First-principles data

Task: estimate the r²SCAN result for ScMnIr4 (space group F-43m, #216) (remark: not the ground state).
Answer: density 14.67 g/cm^3, nearest-neighbor distance averaged over all atoms 2.737 Å, unit-cell parameter a 7.326 Å and Ir-site bond length averaged over the 6 nearest neighbours 2.590 Å